First-principles data

formula & case & functional & remark & energy relative to the polar Pca21 film [meV per formula unit] \\
\hline
tetragonal (P42/nmc) ZrO2 with Sc on 6.25% of the cation sites and compensating vacancies on 1.56% of the O sites & clamped to the polar phase's (111) plane at +3% biaxial strain, in its own lowest orientation, one quasi-random Zr30Sc2O63 cell & r2SCAN & the same calculation in r2SCAN+rVV10 missed its lab check; the polar phase is strongly distorted; the tetragonal cell is distorted, and is tetragonal only on average & -9.1 \\
t-Hf$_{0.5}$Zr$_{0.5}$O$_{2}$:Ga (P42/nmc) with 6.25% Ga on the cation sublattice and 1.56% charge-compensating V_O on the O sublattice & Hf$_{15}$Zr$_{15}$Ga$_{2}$O$_{63}$ SQS supercell, one configuration, matched to the polar phase's (111) plane at -1% biaxial strain, own lowest-energy orientation & PBEsol & the same calculation in r2SCAN+rVV10 missed its lab check; the tetragonal cell is distorted, and is tetragonal only on average & 2.8 \\
t-HfO$_{2}$:Ca (P42/nmc) with 3.12% Ca on the cation sublattice and 1.56% charge-compensating V_O on the O sublattice & Hf$_{31}$CaO$_{63}$ SQS supercell, one configuration, matched to the polar phase's (111) plane at -1% biaxial strain, own lowest-energy orientation & HSE06 on r2SCAN+rVV10 geometries & the same calculation in r2SCAN+rVV10 missed its lab check; the tetragonal cell is distorted, and is tetragonal only on average & 38.3 \\
polar orthorhombic (Pca21) HfO2 with Sc on 6.25% of the cation sites and compensating vacancies on 1.56% of the O sites & clamped to the polar phase's (001) plane at -3% biaxial strain, in its own lowest orientation, one quasi-random Hf30Sc2O63 cell & HSE06 on r2SCAN+rVV10 geometries & not checked against measurements & -72.5 \\
non-polar orthorhombic (Pbcn) HfO2 & clamped to the polar phase's (001) plane at -1% biaxial strain, in its own lowest orientation & LDA & not checked against measurements & 114.1 \\
t-Hf$_{0.5}$Zr$_{0.5}$O$_{2}$:Sc (P42/nmc) with 6.25% Sc on the cation sublattice and 1.56% charge-compensating V_O on the O sublattice & Hf$_{15}$Zr$_{15}$Sc$_{2}$O$_{63}$ SQS supercell, one configuration, matched to the polar phase's (111) plane at +3% biaxial strain, own lowest-energy orientation & HSE06 on r2SCAN+rVV10 geometries & the same calculation in r2SCAN+rVV10 missed its lab check; the tetragonal cell is distorted, and is tetragonal only on average & 2.8 \\
Pca2₁ ZrO$_{2}$ with 3.12% Ba on cation sites, compensated by vacancies on 1.56% of O sites & Zr$_{31}$BaO$_{63}$ SQS supercell, one configuration, matched to the polar phase's (001) plane at -2% biaxial strain, own lowest-energy orientation & r2SCAN+rVV10 & not checked against measurements & -22.4 \\
Pca2₁ Hf$_{0.5}$Zr$_{0.5}$O$_{2}$ with 6.25% La on cation sites, compensated by vacancies on 1.56% of O sites & Hf$_{15}$Zr$_{15}$La$_{2}$O$_{63}$ SQS supercell, one configuration, matched to the polar phase's (001) plane at +1% biaxial strain, own lowest-energy orientation & HSE06 on r2SCAN+rVV10 geometries & not checked against measurements & -4.1 \\
Pca2₁ Hf$_{0.5}$Zr$_{0.5}$O$_{2}$ with 3.12% Mg on cation sites, compensated by vacancies on 1.56% of O sites & Zr$_{16}$Hf$_{15}$MgO$_{63}$ SQS supercell, one configuration, matched to the polar phase's (111) plane at +1% biaxial strain, own lowest-energy orientation & r2SCAN & not checked against measurements & 0.0 \\
Ce-doped antipolar orthorhombic Pbca Hf$_{0.5}$Zr$_{0.5}$O$_{2}$ with 6.25% of the cation sites occupied by Ce & Hf$_{15}$Zr$_{15}$Ce$_{2}$O$_{64}$ SQS supercell, one configuration, matched to the polar phase's (111) plane at -2% biaxial strain, own lowest-energy orientation & r2SCAN+rVV10 & not checked against measurements & -14.3 \\
t-ZrO$_{2}$:Sr (P42/nmc) with 3.12% Sr on the cation sublattice and 1.56% charge-compensating V_O on the O sublattice & Zr$_{31}$SrO$_{63}$ SQS supercell, one configuration, matched to the polar phase's (111) plane at +2% biaxial strain, own lowest-energy orientation & LDA & the same calculation in r2SCAN+rVV10 missed its lab check; the tetragonal cell is distorted, and is tetragonal only on average & -7.4 \\
monoclinic (P21/c) Hf0.5Zr0.5O2 with Gd on 6.25% of the cation sites and compensating vacancies on 1.56% of the O sites & clamped to the polar phase's (111) plane at +2% biaxial strain, in its own lowest orientation, one quasi-random Hf15Zr15Gd2O63 cell & LDA & not checked against measurements & 0.7 \\
P21/c monoclinic phase of Hf$_{0.5}$Zr$_{0.5}$O$_{2}$ with Y dopants at 6.25% of cation sites and charge-neutralizing O vacancies at 1.56% of sites & Hf$_{15}$Zr$_{15}$Y$_{2}$O$_{63}$ SQS supercell, one configuration, matched to the polar phase's (001) plane at -2% biaxial strain, own lowest-energy orientation & r2SCAN+rVV10 & not checked against measurements & -12.2 \\
polar orthorhombic (Pca21) HfO$_{2}$ with Si on 6.25% of the cation sites & Hf$_{30}$Si$_{2}$O$_{64}$ SQS supercell, one configuration, matched to the polar phase's (001) plane at -2% biaxial strain, own lowest-energy orientation & LDA & not checked against measurements & 0.0 \\
Ge-doped m-ZrO$_{2}$ (P21/c), 6.25 cat% Ge & Zr$_{30}$Ge$_{2}$O$_{64}$ SQS supercell, one configuration, matched to the polar phase's (111) plane at +2% biaxial strain, own lowest-energy orientation & r2SCAN & not checked against measurements; the polar phase is strongly distorted & 5.1 \\
monoclinic (P21/c) Hf0.5Zr0.5O2 with Ti on 6.25% of the cation sites & clamped to the polar phase's (001) plane at +3% biaxial strain, in its own lowest orientation, one quasi-random Hf15Zr15Ti2O64 cell & r2SCAN+rVV10 & not checked against measurements & -97.0 \\
polar orthorhombic (Pca21) ZrO$_{2}$ with Ti on 6.25% of the cation sites & Zr$_{30}$Ti$_{2}$O$_{64}$ SQS supercell, one configuration, matched to the polar phase's (001) plane at +1% biaxial strain, own lowest-energy orientation & r2SCAN & not checked against measurements & -4.3 \\
antipolar orthorhombic (Pbca) ZrO2 with Mg on 3.12% of the cation sites and compensating vacancies on 1.56% of the O sites & clamped to the polar phase's (001) plane at -1% biaxial strain, in its own lowest orientation, one quasi-random Zr31MgO63 cell & LDA & not checked against measurements & -14.1 \\
tetragonal ZrO$_{2}$:Ce (P42/nmc, Ce at 6.25% of cations) & Zr$_{30}$Ce$_{2}$O$_{64}$ SQS supercell, one configuration, matched to the polar phase's (001) plane at -2% biaxial strain, own lowest-energy orientation & PBEsol & the same calculation in r2SCAN+rVV10 missed its lab check & 1.3 \\
P21/c monoclinic phase of ZrO$_{2}$ with Ca dopants at 3.12% of cation sites and charge-neutralizing O vacancies at 1.56% of sites & Zr$_{31}$CaO$_{63}$ SQS supercell, one configuration, matched to the polar phase's (001) plane at -3% biaxial strain, own lowest-energy orientation & PBEsol & not checked against measurements & -32.0 \\
non-polar orthorhombic (Pbcn) HfO2 with Ti on 6.25% of the cation sites & clamped to the polar phase's (001) plane at -3% biaxial strain, in its own lowest orientation, one quasi-random Hf30Ti2O64 cell & r2SCAN & not checked against measurements & -70.5 \\
polar orthorhombic (Pca21) HfO$_{2}$ with Ce on 6.25% of the cation sites & Hf$_{30}$Ce$_{2}$O$_{64}$ SQS supercell, one configuration, matched to the polar phase's (001) plane at -1% biaxial strain, own lowest-energy orientation & r2SCAN & not checked against measurements & 0.0 \\
antipolar orthorhombic (Pbca) Hf0.5Zr0.5O2 & clamped to the polar phase's (001) plane at +3% biaxial strain, in its own lowest orientation, one quasi-random Hf16Zr16O64 cell & HSE06 on r2SCAN+rVV10 geometries & not checked against measurements & -11.1 \\
monoclinic (P21/c) HfO2 with Ba on 3.12% of the cation sites and compensating vacancies on 1.56% of the O sites & clamped to the polar phase's (001) plane at 0% biaxial strain, in its own lowest orientation, one quasi-random Hf31BaO63 cell & PBEsol & not checked against measurements & -38.8 \\